Calculated properties

compound; symmetry; functional; remark; energy of mixing from Ag4Sn and Au4Sn in the I4/m structure [meV/atom]
AgAu3Sn; Cm; WC; doubtful: it includes the strain energy of another functional's geometry; -34.60